## ZnO2 in Pa-3, +0.5% biaxial strain in the (110) plane
DFT (r2SCAN) results
volume: 9.7 Å^3/atom

## MgZn2S2Te in Imm2
DFT (r2SCAN) results
volume: 23.5 Å^3/atom